DFT results

compound  space group  case  method  remark  isotropic part of the ²⁹Si hyperfine tensor [MHz]  anisotropic ²⁹Si hyperfine constant b (A∥ = a + 2b) [MHz]
4H-SiC  P6$_3$mc  Mg$_\text{Si}$–P$_\text{C}$, 4H polytype, charge 0, spin 1/2, on the quasi-cubic site of C and the quasi-cubic site of Si, about Cs symmetry, nucleus: Si with 3 C at 1.86 to 1.88 Å and 1 P at 2.15 Å, 5.21 Å from the atom with the most spin  DD-PBE0 on HSE06 geometries  the isotropic part lacks core polarization  -3.33  -2.20
diamond cubic Si  Fd-3m  Zn on Si's site next to interstitial Li, charge 0, spin 1/2, about C1 symmetry, nucleus: Si with 3 Si at 2.33 to 2.37 Å, 1 Zn at 2.45 Å and 1 Li at 2.65 Å, 3.85 Å from the atom with the most spin  r2SCAN on HSE06 geometries  probably depends on the cell's size; the isotropic part lacks core polarization  -35.7  -11.4